Computed values

According to r2SCAN ΔSCF on r2SCAN+rVV10 geometries, a Hf atom (in Cl3Hf; bonded to 3 Cl, and to 2 O of the surface) of the adsorbed product of the step HfCl4 → HfCl3* + Cl* on clean monoclinic HfO$_2$($\bar{1}$11) surface (at a coverage of 0.76/nm²) (remark: not checked against measurements; the product may have lower forms; less sure for a transition metal in a compound) has a ΔBE(Hf 4f7/2) vs. gas-phase HfCl$_4$ (reference Hf bonded to 4 Cl) of -2.04 eV, an initial-state part of BE(Hf 4f7/2) − BE(4f7/2 of Hf bonded to 4 Cl in HfCl$_4$ gas) of -0.84 eV and a core-hole screening part of the Hf 4f7/2 CLS relative to Hf coordinated to 4 Cl in an isolated HfCl$_4$ molecule of -1.20 eV.